With CCSD(T)//ωB97X-D3(BJ), we obtain for the gas-phase ligand exchange MoO2I2 + Si2H6 → MoH(O)2I + SiH3SiH2I (remark: not checked against measurements) a ΔH_rxn at 298 K of 60.6 kJ mol⁻¹.